Computed values

YF3(010) with one added YF3 unit, reaction Y(CH3)* + F* + Al(CH3)3(g) → Y(CH3)2* + AlF(CH3)2(g) at the added Y atom (originally bonded to 6 F), 1.66 nm² cell by rev-vdW-DF2//r²SCAN+rVV10 (remark: not checked against measurements) -> reaction energy of the ligand uptake step 0.88 eV
beta-gallium oxide, zinc–aluminum defect pair (Zn_Ga–Al_Ga), -1 charge state, on the gallium site with 6 oxygen neighbors between 1.94 and 2.07 Å by r²SCAN -> O Bader charge (one atom, 1.2 Å from the defect center) -1.41 e, O Bader charge (one atom, 1.5 Å from the defect center) -1.39 e, O Bader charge (one atom, 2.4 Å from the defect center) -1.39 e, partial charge q from Bader analysis of one O atom 2.5 Å away from the defect center, the lower in signed value of 2 types there -1.39 e, partial charge q from Bader analysis of one O atom 2.5 Å away from the defect center, the higher in signed value of 2 types there -1.29 e, O Bader charge (one atom, 2.6 Å from the defect center) -1.30 e